Calculated properties

- intermetallic CdZn9 (Amm2): PBEsol (remark: doubtful: the k-mesh, or the interpolation on it, may be too coarse) DOS within ~0.2 eV of E_F 0.246 states/eV per atom
- yttrium scandium indium nitride (YSc2InN4) (I-4m2), +1.5% biaxial strain in the (001) plane: r2SCAN atomic volume 13 Å³/atom
- O5 Sb1 Ta1 (Pm): PBE (remark: doubtful) heat of formation -1.8 eV per atom
- lanthanum scandium aluminum oxide (La2ScAlO6) (I4/m), +2% uniaxial strain along [100]: PBEsol effective mass of electrons 0.69 m₀
- Al1 As5 In5 P1 (Pm): PBE (remark: doubtful: it includes the strain energy of another functional's geometry) heat of formation -0.3 eV per atom
- 4H-ZnS, +0.75% biaxial strain in the (0001) plane: PBEsol static relative permittivity 9; vs measured: unstrained ZnS (phase not stated): static permittivity 8.37 (single crystal)
- C1 N2 Zr3 (Immm): LDA DOS within ~0.2 eV of E_F 0.293 states/eV per atom
- tungsten chromium oxide (WCrO6) (Cmm2), +1.8% shear strain between [010] and [001]: PET-OMAD-S (machine-learned potential) strain-induced change in total energy 0.618 meV/atom, shear stress 0.847 GPa